Simulation summary

rev-vdW-DF2 predicts that Cu(100) with subsurface interstitial O (O adlayer at 5.1 at./nm² (3 at./cell), most weakly held atom buried at its energetically preferred site no more than 2.15 Å down, rest of the layer still on the surface) (remark: this method missed its lab check on pure metals) has a relative energy (on-surface oxygen taken as zero) of 1.14 eV.
r²SCAN+rVV10 on rescaled rev-vdW-DF2 geometries predicts that subsurface interstitial O under the Co/Si-terminated CoSi2(110) surface (the most weakly bound atom of an adsorbed layer of 4.9 O atoms/nm² (4 per cell), with the others left on the surface, most stable site up to 2.15 Å deep) (remark: the same calculation in rev-vdW-DF2 missed its lab check on pure metals; a whole plane shifted sideways, so it may depend on the slab's size) has a relative energy (on-surface oxygen taken as zero) of 2.24 eV.
rev-vdW-DF2 predicts that interstitial O in the subsurface of Al-terminated NiAl(100) (O coverage of 1.5 atoms/nm², most favorable site at most 2.15 Å beneath the surface) (remark: this method missed its lab check on pure metals) has a relative energy (on-surface oxygen taken as zero) of 2.54 eV.
BEEF-vdW on rescaled rev-vdW-DF2 geometries predicts that interstitial O in the subsurface of Si-terminated TaSi2(10-12) (O adlayer at 9.8 at./nm² (10 at./cell), most weakly held atom buried at its energetically preferred site no more than 2.15 Å down, rest of the layer still on the surface) (remark: the same calculation in rev-vdW-DF2 missed its lab check on pure metals; reference state: metastable, as a structure with one of the layer's atoms under the surface lies lower) has a relative energy (on-surface oxygen taken as zero) of -0.27 eV.
RPBE on rescaled rev-vdW-DF2 geometries gives subsurface interstitial O under the Ru(0001) surface (the most weakly bound atom of an adsorbed layer of 15.7 O atoms/nm² (9 per cell), with the others left on the surface, most stable site up to 2.15 Å deep) (remark: the same calculation in rev-vdW-DF2 missed its lab check on pure metals) a relative energy (on-surface oxygen taken as zero) of 2.35 eV.